Computed values

Formula	Space group	System	Functional	Remark	Result	experimental value
Hf2Ti4SiGeO16	I222	-	RPBE	doubtful	harmonic mean of the directional hole effective masses 2.169 m₀	-
BaSeS	Cc	-	DFT-PBE	doubtful	harmonic mean of the directional hole effective masses 1.415 m₀	-
monoclinic Se2S	C2	-	rev-vdW-DF2	doubtful	harmonic mean of the directional hole effective masses 0.391 m₀	-
monoclinic Al2BP3	Pm	-	PW91	-	harmonic mean of the directional hole effective masses 0.338 m₀	-
tetragonal ordered ScAuSn0.5Ge0.5	P-4m2	-	DFT-PBEsol	doubtful: the gap is so narrow that the bands may be inverted	harmonic mean of the directional hole effective masses 0.289 m₀	-
CaCrO4	I41/amd	-	TPSS	doubtful	harmonic mean of the directional hole effective masses 4.818 m₀	-
Sb2SeTe2	R3m	sheet, 2 layers	DFT (LDA)	-	harmonic mean of the directional hole effective masses 0.174 m₀	-
PbSe	-	isolated sheet	WC	-	harmonic mean of the directional hole effective masses 0.133 m₀	-
monoclinic Hf2ZrS2Se4	Cm	-	DFT (LDA)	-	harmonic mean of the directional hole effective masses 0.284 m₀	-
monoclinic In2GaSe3	Cm	-	PBE+D3(BJ)	-	harmonic mean of the directional hole effective masses 0.113 m₀	-
HfZrGe4Si2O16	C2/m	-	DFT-PBE	-	harmonic mean of the directional hole effective masses 1.710 m₀	-
tetragonal ordered Ba0.5Sr0.25Ca0.25TiO3	I4/mmm	-	DFT (LDA)	doubtful	harmonic mean of the directional hole effective masses 1.145 m₀	-
rhombohedral ordered MgTe0.5Se0.5	R-3m	-	mBJ	-	harmonic mean of the directional hole effective masses 0.381 m₀	-
hexagonal BiTeI	P63mc	isolated sheet, 1 layer	rVV10	-	harmonic mean of the directional hole effective masses 0.746 m₀	-
3R-MoSe2	R3m	-	DFT (LDA)	-	harmonic mean of the directional hole effective masses 0.876 m₀	MoSe2 (phase not stated): hole mass 0.75 m_e (monolayer, spin-resolved, heavier of two spin-split valence bands)
tetragonal Sc2S2Se	I-4m2	-	DFT (r2SCAN)	-	harmonic mean of the directional hole effective masses 1.272 m₀	-
KNaI2	R-3m	-	DFT-PBEsol	-	harmonic mean of the directional hole effective masses 0.893 m₀; Voigt–Reuss–Hill shear modulus 7.38 GPa; Young's modulus (Voigt–Reuss–Hill average) 18.96 GPa; c11 23.01 GPa; c12 8.77 GPa	-
monoclinic Mg2Be4P3N	Cm	-	DFT-PBE	-	harmonic mean of the directional hole effective masses 0.380 m₀	-
2H-SnS2	P-3m1	isolated sheet, 3 layers	optB86b-vdW	-	harmonic mean of the directional hole effective masses 1.884 m₀	-
In2SiGeO7	Cm	-	DFT-PBE	doubtful	harmonic mean of the directional hole effective masses 2.324 m₀	-
orthorhombic ordered Na0.25Li0.75CuO	Imm2	-	DFT-PBEsol	doubtful	harmonic mean of the directional hole effective masses 5.770 m₀	-
tetragonal ordered PbZr0.5Ti0.5O3	P4/mmm	-	DFT (r2SCAN)	-	harmonic mean of the directional hole effective masses 0.463 m₀	-
tetragonal ScTaO4	I41md	-	DFT-PBEsol	-	harmonic mean of the directional hole effective masses 2.173 m₀; Voigt–Reuss–Hill shear modulus 92.60 GPa; Young's modulus (Voigt–Reuss–Hill average) 243.1 GPa; c11 447.0 GPa; c12 25.20 GPa	-
monoclinic SnSi5C6	Cm	-	mBJ	doubtful	harmonic mean of the directional hole effective masses 0.800 m₀	-